Simulation summary

| Compound | Space group | System | Method | Remark | Result |
|---|---|---|---|---|---|
| Tm3Pd3Ga8(110) surface | #71 | - | r2SCAN | - | surface energy 1.49 J m-2 |
| Zn4P6ON12 | #217 | - | r2SCAN | - | E_form -0.69 eV/atom |
| BaHSi2B2O8F | #1 | - | r2SCAN | - | calculated energy gap 4.97 eV |
| MgIn4As4Te | C2/m | - | r2SCAN+rVV10 | - | E_form -0.38 eV/atom |
| CsPd2Te3 | R-3m | (0001) surface | r2SCAN+rVV10 | - | valence band maximum below the vacuum level 3.35 eV |
| Ru3Rh(0001) surface | #164 | slab: large | r2SCAN | - | meta-GGA (r2SCAN) adsorption energy for *F -0.30 eV |
| HoSeCl | #59 | Ca_Ho defect | r2SCAN+rVV10, against HSE06's band edges | 4f levels left out | deepest defect level measured from the nearest band edge 0.52 eV; acceptor level above the VBM 0.52 eV |
| GaAlSb2 | #122 | - | DD-r2SCANH with spin-orbit coupling | - | calculated energy gap 1.20 eV |